r2SCAN meta-GGA predicts that C7 Si5 in #8 has a density of states within about 0.4 eV of the Fermi level of 0.085 states/eV per atom.